1. rutile germanium oxide in P42/mnm: PBEsol lowest optical phonon at the zone centre (negative if imaginary) 140.0 cm⁻¹
2. hcp copper, at 9 GPa: r2SCAN density of states within about 0.2 eV of the Fermi level 0.291 states/eV per atom